Calculated properties

crystal	method	remark	upper bound on log10(k∞/s⁻¹) at 200 °C	upper bound on log10(k∞/s⁻¹) at 300 °C	upper bound on log10(k∞/s⁻¹) at 400 °C
gas-phase reaction MgCp(NiPr2) → MgCp + NiPr2	a collision-limit estimate on CCSD(T)//PBE0-D3(BJ)	not checked against measurements	-15.0	-9.1	-4.9
gas-phase reaction Mg(OEt)2 → Mg(OEt) + OEt	a collision-limit estimate on PBE0-D3(BJ)	not checked against measurements	-21.0	-13.9	-9.0
gas-phase reaction Sc(OAc)3 → Sc(OAc)2 + OAc	a collision-limit estimate on ωB97M(2)//PBE0-D3(BJ)	not checked against measurements	-42.3	-31.4	-23.7
the gas-phase reaction ZrCl3(OSiMe3) → ZrCl3 + OSiMe3	a collision-limit estimate on CCSD(T)//PBE0-D3(BJ)	not checked against measurements	-43.5	-32.5	-24.8
the gas-phase reaction W(NEt2)6 → W(NEt2)5 + NEt2	a collision-limit estimate on PBE0-D3(BJ)	not checked against measurements	5.3	8.3	10.4
the gas-phase reaction Ge(OEt)4 → Ge(OEt)3 + OEt	a collision-limit estimate on PBE0-D3(BJ)	not checked against measurements	-18.2	-11.3	-6.5
gas-phase reaction GaMe2(NHtBu) → GaMe2 + NHtBu	a collision-limit estimate on ωB97M-V//PBE0-D3(BJ)	not checked against measurements	-19.9	-12.9	-8.0
the gas-phase reaction Se(SMe)2 → Se(SMe) + SMe	a collision-limit estimate on ωB97M-V//PBE0-D3(BJ)	not checked against measurements	-3.8	0.1	2.9